DFT results

[r²SCAN+rVV10] rhombohedral HgGa4Sb4Te (No. 160), at 600 K: cubic forces at classical thermal displacements percent of harmonic = 26, four phonon percent of heat carrying phonons scattering = 37, tunnelling percent of conductivity = 11
[r²SCAN+rVV10] ScInS3 (Cmc21), at 300 K: cubic forces at classical thermal displacements percent of harmonic = 20, four phonon percent of heat carrying phonons scattering = 12, tunnelling percent of conductivity = 2